First-principles data

Tl<sub>2</sub>VClF<sub>5</sub> (space group I4mm) was studied in r2SCAN meta-GGA (remark: doubtful: the cell and its end members may not have kept one structure), where its energy of mixing from Tl2VF6 and Tl2VCl6 in the Fm-3m structure equals -1.192 meV/atom.